At the DFT-PBE level, TiRuAgAl in F-43m shows a formation enthalpy of -0.32 eV per atom.
At the DFT (LDA) level, SnCuO2 in Imma, #74 (at the lattice parameters of CdSnO2) shows a maximum site-projected spin moment of 0.000 μ_B.
According to DFT-PBE, ordered In0.5GaAl0.5O3 in R3, #146 ((0001)-plane biaxial strain: -1.5%) has an effective mass of electrons of 0.25 m0.
According to TPSS, Nb3MoS8 in P-6m2 (remark: doubtful) has a DOS within ~0.4 eV of EF of 0.522 states/eV per atom.